DFT results

[r2SCAN] tetragonal BiGaNi2Zr2 (I-42d): bulk modulus = 127 GPa
[r2SCAN] hexagonal GeMn3Si2Ti3 (P-62m): colour CIELAB (L*) = 77, colour CIELAB (a*) = 7, colour CIELAB (b*) = 4, colour CIELAB (C*) = 9